Task: estimate the GLLB-SC result for Na2YAuCl6 [Fm-3m] (at 6 GPa).
Answer: hole effective mass (harmonic mean over directions) 0.698 m_0

Task: estimate the PBEsol result for SrSnS3 [Pnma].
Answer: hole effective mass (harmonic mean over directions) 0.810 m_0

Task: estimate the PBE result for GaAlO3 (gallium aluminum oxide) [R3c, No. 161] ((0001) biaxial strain, ε = +1%).
Answer: hole effective mass (harmonic mean over directions) 1.644 m_0

Q: What does RPBE+D3 give for Sr3AsCl3 [Pm-3m, No. 221] (lattice parameters set to Sr3PCl3 values)?
A: The hole effective mass (harmonic mean over directions) is 0.364 m_0.

Task: estimate the PBEsol result for KScHf2O6 (potassium scandium hafnium oxide) [I-42m, No. 121].
Answer: hole effective mass (harmonic mean over directions) 1.186 m_0

Task: estimate the WC result for CuAlNF [P3m1, No. 156] (remark: doubtful).
Answer: hole effective mass (harmonic mean over directions) 3.866 m_0

Q: What does PBE give for ordered Al0.8In0.2N [R-3m, No. 166] (remark: doubtful)?
A: The hole effective mass (harmonic mean over directions) is 0.644 m_0.

Task: estimate the rVV10 result for ordered WS1.5Se0.5 [P3m1, No. 156].
Answer: hole effective mass (harmonic mean over directions) 0.737 m_0

Q: What does LDA give for ordered Sc0.5Al0.5N [P4/mmm, No. 123] ((110) biaxial strain, ε = +0.8%)?
A: The hole effective mass (harmonic mean over directions) is 0.251 m_0, the strain-induced change in total energy is 1.848 meV/atom and the mean in-plane stress (negative in compression) is 3.759 GPa.

Q: What does PBE give for ordered PbZr0.5Hf0.5O3 [Fm-3m, No. 225] (remark: doubtful)?
A: The hole effective mass (harmonic mean over directions) is 1.651 m_0.

Task: estimate the BLYP result for ordered Mg0.75Cd0.25O [Pm-3m, No. 221] ((001) biaxial strain, ε = +2%).
Answer: hole effective mass (harmonic mean over directions) 0.664 m_0, strain-induced change in total energy 5.886 meV/atom and mean in-plane stress (negative in compression) 4.096 GPa

Task: estimate the PBEsol result for PbSi4C5 [P3m1, No. 156].
Answer: hole effective mass (harmonic mean over directions) 0.612 m_0

Q: What does r2SCAN give for ScAlIn2O6 (scandium aluminum indium oxide) [R3, No. 146] ((10-10) biaxial strain, ε = +2.4%) (remark: doubtful)?
A: The hole effective mass (harmonic mean over directions) is 2.749 m_0.

Task: estimate the PBE result for ordered Sn0.25Si0.75O2 [C2, No. 5].
Answer: hole effective mass (harmonic mean over directions) 3.458 m_0

Q: What does PBE give for Ge3Si3N8 [Cc] (+2% biaxial strain in the (100) plane, other dimensions held) (remark: doubtful)?
A: The hole effective mass (harmonic mean over directions) is 1.582 m_0.

Task: estimate the PBE+D3 result for β-Si3N4 [P63/m] (+2.25% shear strain between [11-20] and [1-100]).
Answer: hole effective mass (harmonic mean over directions) 0.997 m_0, strain-induced change in total energy 1.765 meV/atom and shear stress τ 2.347 GPa